Simulation summary

## PdCoFe [No. 107], (100)-oriented surface, film thickness 7.0 Å
PBE results
mean nearest-neighbor separation: 2.419 Å
z_max − z_min of the slab's atomic positions: 5.714 Å
shortest nearest-neighbor distance: 2.279 Å

## θ-Al2O3 [C2/m], neutral Al vacancy (6-fold site), 30-atom cell
revPBE results
net spin magnetic moment per cell: 3 μB
largest local magnetic moment (spin contribution): 0.502 μB

## Mn2AlSb [P21], (001) surface, 9.9 Å film
PBE results
specific surface energy: 0.98 J/m^2

## NiPd2Sb4 [Cm]
WC results
density of states within about 0.4 eV of the Fermi energy: 0.487 states/eV per atom
excess enthalpy over a mechanical mixture of C2/m Ni₃Sb₄ and C2/m Pd₃Sb₄: 16.64 meV atom⁻¹

## MgS₂ [No. 166], (112̄0)-oriented surface, film thickness 10.0 Å
r²SCAN+D4 results
calculated min. direct gap: 1.581 eV

## Ru₆YLaSi₄ [No. 191]
RPBE results
remark: doubtful: it includes the strain energy of another functional's geometry
heat of formation: -0.58 eV/atom

## Ge5Si [P3m1], Al substituting for Si, 1 in 4
PBE results
calculated HOMO-LUMO gap: 0.000 eV

## GaN [No. 186], Ga-site Cd (Cd_{Ga}), doped at 1 in 18, biaxially strained by +4.5% in the (0001) plane
PBE results
ΔE_sub: 3.16 eV